DFT results

1. LiAlTe2 (I-42d): HSEsol magnetization M 0.00 μB/atom
2. YFeCo$_3$B (P6/mmm, hexagonal): r2SCAN E$_{form}$ -0.25 eV atom⁻¹
3. AsBr3Hg3 (P-3m1, No. 164): r2SCAN+rVV10 average volume per atom 29.7 Å3/atom
4. AgSbTe (Pnma), (100) surface: r2SCAN+rVV10 surface energy σ 0.33 J/m²
5. Li2SiO3 (Cmc21): HSE06 theoretical E$_g$^dir 7.49 eV
6. Heusler Fe$_2$MnAl: OFR2 density ρ 7.30 g/cm3
7. Ba$_2$OTe (P4/nmm, tetragonal), (110) surface plane: r2SCAN surface energy σ 0.26 J/m²
8. NbNi (Cmcm), (130) surface, no spin: r2SCAN E$_{vac}$ − E$_F$ 4.33 eV
9. ThFe$_4$Co (P$\bar{6}$m2, hexagonal), (10$\bar{1}$0) surface plane: r2SCAN surface energy σ 1.90 J/m²
10. alacranite (As$_8$S$_9$), (120) surface plane: r2SCAN+rVV10 surface energy σ 0.21 J/m²
11. Pr2RhB10 (Pbam): r2SCAN E$_{form}$ -0.62 eV atom⁻¹
12. body-centered cubic V: r2SCAN B$_0$ 194 GPa; vs lab value: bulk modulus 160 GPa (298 K)
13. Ag$_6$Ga$_5$ (Cm, monoclinic): r2SCAN magnetization M 0.00 μB/atom
14. CaB4O6F2 (P-1): diffusion Monte Carlo on cohesion (with LDA's fixed nodes, against r2SCAN+rVV10) diffusion Monte Carlo correction to the cohesive energy -0.11 eV atom⁻¹
15. RbB$_6$ (Pm$\bar{3}$m, cubic): r2SCAN modulus of rigidity (G) 119 GPa, Young's modulus 277 GPa
16. Ba$_4$GaSbO$_8$ (Cmmm, orthorhombic): r2SCAN average volume per atom 15.8 Å3/atom